Computed values

crystal; theory; grafting energy (ΔE_graft) [eV per site]; IE [eV]
strained Si(111) (−3%) functionalized with ⅔ monolayer of I and ⅓ monolayer of F; LDA; -0.713; 5.04